DFT-r2SCAN gives interstitial H near the interface of SiO2 on the polar faces of GaN (1.8 Å into the amorphous SiO2 from interface 1, the Ga face, (0001), of GaN against SiO2, bonded to 1 O at charge +1, bonded to 1 Si at charge -1) (remark: one site in one model; a metastable level in HSE06; includes a wider rearrangement of the stack; the H stays a proton, with its electrons on the stack's own atoms; the same calculation in HSE06 missed its lab check) a (0/-1) charge transition level above the VBM of GaN of 1.07 eV.
DFT-r2SCAN predicts that an N vacancy near the interface of Al2O3 on GaN(0001) (0.9 Å into the GaN from interface 2, the N face, (000-1), of GaN against Al2O3) (remark: one site in one model; one charge is only metastable; the same calculation in HSE06 missed its lab check) has a (+2/+1) charge transition level above the VBM of GaN of -0.19 eV, a (+1/0) charge transition level above the VBM of GaN of 3.13 eV and a (0/-1) charge transition level above the VBM of GaN of 3.21 eV.
TASK predicts that an N vacancy with added H and F near the interface of Si3N4 on the polar faces of GaN (1.2 Å into the amorphous Si3N4 from interface 1, the Ga face, (0001), of GaN against Si3N4) (remark: one site in one model; a metastable level in HSE06; the same calculation in HSE06 missed its lab check) has a (0/-1) charge transition level above the VBM of GaN of 2.19 eV.